Simulation summary

Crystal, Case, Functional, Remark, Result
α-cristobalite SiO2(101) with 4.9 single silanols per nm², "reaction O-HfI3* + H2S → O-HfI2(SH)* + HI (co-reactant's ligand exchange; following O-H* + HfI4 → O-HfI3* + HI; the grafted Hf is bonded to one O and one OH of the surface), 1.63 nm² cell", transition-state theory on rev-vdW-DF2//r2SCAN+rVV10, r2SCAN+rVV10 missed its lab check on barriers; the products lie above the transition state, "log₁₀ of the rate of crossing the barrier from the gas, per free site, in s⁻¹, at p = 1 Torr and T = 100 °C -3.7; log₁₀ of the rate of crossing the barrier from the gas, per free site, in s⁻¹, at p = 1 Torr and T = 200 °C -2.7; log₁₀ of the rate of crossing the barrier from the gas, per free site, in s⁻¹, at p = 1 Torr and T = 300 °C -2.0; log₁₀ of the rate of crossing the barrier from the gas, per free site, in s⁻¹, at p = 1 Torr and T = 400 °C -1.5; log10 of the rate constant in s⁻¹ from the adsorbed state at 100 °C 0.1; log10 of the rate constant in s⁻¹ from the adsorbed state at 200 °C 2.5"
"Si(110), with one H on each top Si atom", "reaction Si-H* + MoO2Cl2 → Si-MoO2Cl* + HCl (ligand exchange on a hydrogen-ended surface), 1.25 nm² cell", transition-state theory on rev-vdW-DF2//r2SCAN+rVV10, not checked against measurements, "log₁₀ of the rate of crossing the barrier from the gas, per free site, in s⁻¹, at p = 1 Torr and T = 100 °C -18.9; log₁₀ of the rate of crossing the barrier from the gas, per free site, in s⁻¹, at p = 1 Torr and T = 200 °C -14.7; log₁₀ of the rate of crossing the barrier from the gas, per free site, in s⁻¹, at p = 1 Torr and T = 300 °C -11.9; log₁₀ of the rate of crossing the barrier from the gas, per free site, in s⁻¹, at p = 1 Torr and T = 400 °C -10.0; log10 of the rate constant in s⁻¹ from the adsorbed state at 100 °C -10.8; log10 of the rate constant in s⁻¹ from the adsorbed state at 200 °C -5.9"
"Si(001)-(2×1):H surface, apart from the reacting sites", "reaction NH3(g) → NH2* + H* (dissociative adsorption) at the two atoms of one dimer (bare Ge and bare Ge), 2.36 nm² cell", transition-state theory on rev-vdW-DF2//r2SCAN+rVV10, r2SCAN+rVV10 missed its lab check on barriers, "log₁₀ of the rate of crossing the barrier from the gas, per free site, in s⁻¹, at p = 1 Torr and T = 400 °C 1.2; log₁₀ of the rate of crossing the barrier from the gas, per free site, in s⁻¹, at p = 1 Torr and T = 600 °C 1.5; log₁₀ of the rate of crossing the barrier from the gas, per free site, in s⁻¹, at p = 1 Torr and T = 800 °C 1.7; log₁₀ of the rate of crossing the barrier from the gas, per free site, in s⁻¹, at p = 1 Torr and T = 1000 °C 1.9; log10 of the rate constant in s⁻¹ from the adsorbed state at 400 °C 4.2; log10 of the rate constant in s⁻¹ from the adsorbed state at 600 °C 6.0"
Ge(110) surface with its remaining dangling bonds terminated by H, "reaction AsCl3(g) → AsCl2* + Cl* (dissociative adsorption) at two bonded surface atoms (bare Ge and bare Ge), 1.36 nm² cell", transition-state theory on rev-vdW-DF2//r2SCAN+rVV10, r2SCAN+rVV10 missed its lab check on barriers, "log₁₀ of the rate of crossing the barrier from the gas, per free site, in s⁻¹, at p = 1 Torr and T = 300 °C 4.2; log₁₀ of the rate of crossing the barrier from the gas, per free site, in s⁻¹, at p = 1 Torr and T = 400 °C 3.8; log₁₀ of the rate of crossing the barrier from the gas, per free site, in s⁻¹, at p = 1 Torr and T = 500 °C 3.5; log10 of the rate constant in s⁻¹ from the adsorbed state at 300 °C 11.9; log10 of the rate constant in s⁻¹ from the adsorbed state at 400 °C 11.9; log10 of the rate constant in s⁻¹ from the adsorbed state at 500 °C 12.0"